DFT results

formula & symmetry & case & method & net magnetic moment [μB/atom] \\
\hline
Ca$_{4}$FeO$_{5}$ & No. 87 & (100) facet, film thickness 14.7 Å & r²SCAN & 0.40 \\